DFT results

[RPBE//rev-vdW-DF2] the reaction CH3Cl* → CH3* + Cl* on Si-terminated MnP-type RhSi(011) (axes b < a < c) (remark: not checked against measurements): reaction energy for separately adsorbed reactants and products = -1.98 eV
[ωB97M-V//r²SCAN+rVV10] F-terminated β-Ga2O3(010) (11.6 F/nm²), reaction Ga(SCH3)* + F* + CH3SH(g) → Ga(SCH3)2* + HF(g) at a top Ga atom (originally bonded to 3 F and 2 O), 1.37 nm² surface cell (remark: not checked against measurements; a state may be metastable; the surface is metastable, as it has a lower form): energy of reaction for ligand uptake = -0.13 eV